First-principles data

1. amorphous InGaZnO4, O atom (bonded to 1 Ga and 2 Zn; 3.34 Å from the defect) at an O vacancy (charge +2; the missing O was bonded to 1 Ga and 2 Zn; nearest metals Zn at 2.3 Å, Zn at 3.0 Å, Ga at 3.4 Å, Zn at 3.5 Å and Ga at 3.6 Å): LAK on r2SCAN geometries (remark: such values missed their lab check; a learned potential made the glass; includes a lasting rearrangement of the glass) quadrupole coupling C_Q of ¹⁷O 4.32 MHz